First-principles data

## TaOsSb [F-43m]
r2SCAN results
slope of E<sub>g</sub> versus pressure: -4.8 meV/GPa
computed slope of E<sub>g</sub> versus the natural logarithm of volume: 0.99 eV
bulk modulus B: 205 GPa

## Ti<sub>2</sub>V<sub>2</sub>Al [#139]
r2SCAN results
CIELAB lightness L*: 80
CIELAB a*: -1
CIELAB yellow-blue coordinate b*: 4
chroma C*: 4

## ThMn2Si2 [I4/mmm]
r2SCAN results
remark: metallic, and in good metals electrons carry most of the heat
bulk/shear modulus ratio: 1.35
speed of longitudinal sound waves: 5.30 km s⁻¹
shear wave velocity: 3.23 km s⁻¹
average sound velocity: 3.57 km s⁻¹
Debye temperature (Θ<sub>D</sub>): 408 K
minimum lattice contribution to the thermal conductivity: 0.97 W/(m K)

## Mg<sub>2</sub>Ru<sub>2</sub>Ga [#127]
r2SCAN results
mean Mg Bader volume: 6.2 Å^3
mean Ru Bader volume: 26.7 Å^3
mean Ga Bader volume: 18.3 Å^3

## Y<sub>2</sub>PdPtAl<sub>4</sub> [#38]
r2SCAN results
free-carrier plasma frequency: 3.89 eV
RMS Fermi velocity: 5.62 ×10⁵ m/s
electrical resistivity times electron MFP: 19.4 ×10⁻¹⁶ Ω m²
plasma frequency along the direction where it is lowest: 2.83 eV
largest intraband plasma frequency: 4.89 eV
figure of merit ρλ along the optimal transport axis: 12.5 ×10⁻¹⁶ Ω m²

## PbRuF5 [C2/c]
r2SCAN results
formation enthalpy: -2.13 eV/atom

## SrScIn [#129]
r2SCAN results
reflectance dip wavelength: 720 nm
reflectance R(λ<sub>dip</sub>): 44 %

## Bi<sub>2</sub>HfF<sub>11</sub> [#72]
r2SCAN results
Bi-6s N(E<sub>F</sub>) per eV per Bi atom: 0.50
Bi-6p N(E<sub>F</sub>) per eV per Bi atom: 0.018
Hf-5d N(E<sub>F</sub>) per eV per Hf atom: 0.084
F-2p N(E<sub>F</sub>) per eV per F atom: 0.17

## CaCeCu<sub>2</sub>Ge<sub>2</sub> [#164]
r2SCAN results
5d orbital population per Ce atom (occupied states): 2.4
cerium 5d band centre (filled states only, Fermi level at zero): -2.64 eV
4f orbital population per Ce atom (occupied states): 1.1
cerium 4f band centre (filled states only, Fermi level at zero): -0.66 eV
3d orbital population per Cu atom (occupied states): 9.7
copper 3d band centre (filled states only, Fermi level at zero): -3.16 eV

## Ti6RuBi2 [P-62m]
r2SCAN results
Bi quadrupolar coupling constant C<sub>Q</sub> (absolute value): 144 MHz
highest Bi NQR frequency: 24.1 MHz

## ScGa<sub>4</sub> [#74]
r2SCAN results
ε<sub>2</sub> at 3 eV excluding the intraband (Drude) term: 19
ε<sub>2</sub> at 5 eV excluding the intraband (Drude) term: 7.1

## C<sub>40</sub>H<sub>26</sub>K<sub>2</sub>O<sub>8</sub> [#15]
r²SCAN + spin-orbit coupling results
SOC-induced valence-band spin splitting: 0.00 meV
valence-band spin-splitting strength α<sub>v</sub>: 0.00 eV Å
conduction-electron spin splitting: 0.00 meV
spin-splitting coefficient α for conduction electrons: 0.00 eV Å

## RbCuHfTe<sub>3</sub> [#11]
r²SCAN+rVV10 results
4p orbital population per Rb atom (occupied states): 6.0
mean energy of the filled rubidium 4p states measured from the valence band edge: -12.09 eV
3d orbital population per Cu atom (occupied states): 9.8
mean energy of the filled copper 3d states measured from the valence band edge: -2.71 eV
5d orbital population per Hf atom (occupied states): 2.8
5s orbital population per Te atom (occupied states): 1.8

## In<sub>3</sub>Ga<sub>2</sub>Bi<sub>2</sub> [#12]
r²SCAN+rVV10 results
average net Bader charge per In atom: 0.29 e
average net Bader charge per Ga atom: -0.05 e
average net Bader charge per Bi atom: -0.38 e

## ullmannite-type BiIrTe
HSE06 results
computed E<sub>gap</sub>: 0.98 eV

## Sr<sub>2</sub>CdP<sub>2</sub> [#36]
r²SCAN+rVV10 results
average net Bader charge per Sr atom: 1.42 e
average net Bader charge per Cd atom: 0.34 e
average net Bader charge per P atom: -1.60 e

## C<sub>7</sub>H<sub>3</sub>Cl<sub>2</sub>NO [#2]
r²SCAN+rVV10 results
energy above the convex hull: 298 meV per atom
crystal binding energy relative to isolated atoms: 5.20 eV/atom
theoretical density: 1.78 g/cm³

## LaFe<sub>3</sub>Al<sub>9</sub> [#12]
r2SCAN results
saturation magnetization: 0.29 T
spin polarisation at the Fermi level: -21 %

## NaMgNpBr<sub>6</sub> [#163]
r²SCAN+U results
Mg quadrupolar coupling constant C<sub>Q</sub> (absolute value): 0.095 MHz
highest Mg NQR frequency: 0.028 MHz
principal component of the electric field gradient at the bromine site: -11.8 ×10²¹ V/m²
EFG asymmetry parameter η at the Br site: 0.36
Br quadrupolar coupling constant C<sub>Q</sub> (absolute value): 88.1 MHz
highest Br NQR frequency: 45.0 MHz

## AuScS2 [R3m]
HSE06 results
computed direct gap E<sub>g</sub>^dir: 2.37 eV
computed fundamental gap including spin–orbit effects: 1.43 eV
computed lowest direct energy gap with spin–orbit effects: 2.30 eV

## CsK<sub>2</sub>InCl<sub>4</sub> [#10]
r²SCAN+rVV10 results
VB1–VB2 splitting: 1.26 eV

## Mg2Pt2In [C2/c]
r2SCAN results
reflectivity at 450 nm: 51 %
reflectivity at 550 nm: 52 %
reflectivity at 633 nm: 54 %
reflectivity at 650 nm: 55 %

## GeSeF [#12]
r²SCAN+rVV10 results
bulk/shear modulus ratio: 1.59
speed of longitudinal sound waves: 2.69 km s⁻¹
shear wave velocity: 1.58 km s⁻¹
average sound velocity: 1.75 km s⁻¹
Debye temperature (Θ<sub>D</sub>): 183 K
minimum lattice contribution to the thermal conductivity: 0.40 W/(m K)

## Rb<sub>3</sub>PuF<sub>7</sub> [#8]
r²SCAN+U results
average net Bader charge per Rb atom: 0.91 e
average net Bader charge per Pu atom: 2.76 e
average net Bader charge per F atom: -0.79 e

## Li<sub>3</sub>In<sub>2</sub>(PO<sub>4</sub>)<sub>3</sub> (trilithium diindium tris(phosphate)) [#14]
r2SCAN results
5s orbital population per In atom (occupied states): 0.5
mean energy of the filled indium 5s states measured from the valence band edge: -6.21 eV
5p orbital population per In atom (occupied states): 0.8
mean energy of the filled indium 5p states measured from the valence band edge: -4.61 eV
3p orbital population per P atom (occupied states): 1.0
mean energy of the filled phosphorus 3p states measured from the valence band edge: -4.83 eV

## CaLaFeMoO<sub>6</sub> [#7]
r²SCAN+U shifted to the HSE06 gap results
static index of refraction (electronic only): 2.51
electronic contribution to the dielectric constant: 6.30
index of refraction n for 589 nm light: 1.99
double refraction at long wavelengths: 0.127
birefringence (λ = 589 nm): 0.485
absorption threshold for vertical transitions at α = 1 μm⁻¹: 1.33 eV

## La2RhAu3Al4 [P-4m2]
r2SCAN results
reflectivity at 450 nm: 51 %
reflectivity at 550 nm: 50 %
reflectivity at 633 nm: 54 %
reflectivity at 650 nm: 56 %

## Ni<sub>4</sub>Rh [#87]
r2SCAN results
mean atomic volume: 11.3 Å3/atom

## MgZr2Zn6 [P6/mmm]
r2SCAN results
log-log slope of magnetic moment versus volume: 1.09
bulk modulus B: 95.4 GPa

## LaIr<sub>4</sub>Ge<sub>6</sub> [#121]
r2SCAN results
ε<sub>2</sub> at 3 eV excluding the intraband (Drude) term: 20
ε<sub>2</sub> at 5 eV excluding the intraband (Drude) term: 12

## Cr5Si3 [I4/mcm]
r2SCAN results
log-log slope of magnetic moment versus volume: 3.21
bulk modulus B: 140 GPa

## ZrCoRhAl [F-43m]
r2SCAN results
mean Zr Bader volume: 12.5 Å^3
mean Co Bader volume: 15.9 Å^3
mean Rh Bader volume: 22.8 Å^3
mean Al Bader volume: 8.6 Å^3